First-principles data

With PBE0-D3(BJ)//ωB97X-D3(BJ), we obtain for the gas-phase dissociative ionization e⁻ + InMe(OAc) → InMe + OAc⁺ (rearranged) + 2 e⁻ (remark: not checked against measurements) a thermochemical threshold energy at 0 K of 10.65 eV. With CCSD(T)//ωB97X-D3(BJ), we obtain for the gas-phase ion-pair formation e⁻ + HfBr2 → HfBr⁺ + Br⁻ + e⁻ (remark: not checked against measurements) a thermochemical threshold energy at 0 K of 8.25 eV. With r2SCAN-D4//ωB97X-D3(BJ), we obtain for the gas-phase dissociative ionization e⁻ + In(MeCp)Me2 → InMe2⁺ + MeCp + 2 e⁻ (remark: not checked against measurements) a thermochemical threshold energy at 0 K of 8.23 eV. Calculations on the gas-phase dissociative electron attachment e⁻ + Hf(OMe)3 → Hf(OMe)2 + OCH3⁻ with B2GP-PLYP-D3(BJ)//ωB97X-D3(BJ) (remark: not checked against measurements) yield a thermochemical threshold energy at 0 K of 3.38 eV. Calculations on the gas-phase dissociative ionization e⁻ + YHEt2 → YHEt⁺ (rearranged) + C2H5 + 2 e⁻ with PBE0-D3(BJ)//ωB97X-D3(BJ) (remark: not checked against measurements) yield a thermochemical threshold energy at 0 K of 8.25 eV. With B2GP-PLYP-D3(BJ)//ωB97X-D3(BJ), we obtain for ion-pair production in the gas phase (e + Ni(CO)2(OH2) → CO⁺ + Ni(CO)(OH2)⁻ + e) (remark: not checked against measurements) a thermochemical threshold energy at 0 K of 15.12 eV. With r2SCAN-D4//ωB97X-D3(BJ), we obtain for the gas-phase dissociative ionization e⁻ + GaH3(NMe3) → GaH2(NMe3)⁺ + H + 2 e⁻ (remark: not checked against measurements) a thermochemical threshold energy at 0 K of 8.89 eV. With r2SCAN-D4//ωB97X-D3(BJ), we obtain for dissociative electron ionisation of an isolated InS molecule into In⁺, neutral S and 2 outgoing electrons (remark: not checked against measurements) a thermochemical threshold energy at 0 K of 9.13 eV. Calculations on the ionizing collision of an electron with a free SiH2FI molecule producing SiH2F + I⁺ + 2e with r2SCAN-D4//ωB97X-D3(BJ) (remark: not checked against measurements) yield a thermochemical threshold energy at 0 K of 13.59 eV. With PBE0-D3(BJ)//ωB97X-D3(BJ), we obtain for the gas-phase dissociative electron attachment e⁻ + SiH(SiH3)2 → Si(SiH3)2 + H⁻ (remark: not checked against measurements) a thermochemical threshold energy at 0 K of 2.55 eV. Calculations on the gas-phase dissociative ionization e⁻ + ZrCpCl → ZrCp⁺ + Cl + 2 e⁻ with PBE0-D3(BJ)//ωB97X-D3(BJ) (remark: not checked against measurements) yield a thermochemical threshold energy at 0 K of 10.95 eV. With PBE0-D3(BJ)//ωB97X-D3(BJ), we obtain for the gas-phase dissociative ionization e⁻ + InCl3(NHMe2) → InCl3⁺ + HNMe2 + 2 e⁻ (remark: not checked against measurements) a thermochemical threshold energy at 0 K of 12.30 eV.